First-principles data

NiMnWO6 in P42nm
functional: r2SCAN+U
maximum magnetic moment on an individual atom: 2.59 Bohr magnetons
μ_0M_s: 0.00 T
E(lowest non-FM order) − E(FM): -20 meV per magnetic atom

cesium zinc borate fluoride in P321
functional: r2SCAN+rVV10
K_0: 33 GPa

CaMn4O8 in Cm
functional: DFT (r2SCAN)
enthalpy of formation: -2.3 eV per atom

Ti2FeBe in Fm-3m
functional: DFT (PBE)
enthalpy of formation: -0.2 eV per atom

Ba2HfReO6 in P4/mmm
functional: DFT (r2SCAN)
magnetic moment per atom: 0.3 μB/atom

Re5Os3Pd4 in P3m1, no spin
functional: DFT (r2SCAN)
enthalpy of formation: 0.0 eV per atom

Zn4N2ICl in Pmn21
functional: hybrid DFT (HSE06)
calculated lowest direct bandgap: 3.43 eV

KNbSe3 in Cmc21
functional: hybrid DFT (HSE06)
calculated lowest direct bandgap: 0.39 eV
ρ: 4.25 g/cm3
energy relative to the most stable decomposition products: 42 meV per atom

BeB11C3 in Cm
functional: DFT (r2SCAN)
calculated band gap E_g: 0.0 eV

CaMg4ZnP4 in P3m1
functional: DFT (r2SCAN)
ε_inf: 8.03

LiCu2F4 in C2/m
functional: DFT (r2SCAN)
ρ: 4.46 g/cm3
energy relative to the most stable decomposition products: 88 meV per atom
cohesive energy per atom: 3.84 eV per atom
DOS(E_F): 0.25 per eV per atom

LiHf2AsS3 in P-1, no spin
functional: DFT (r2SCAN)
volume per atom: 22 Å³ per atom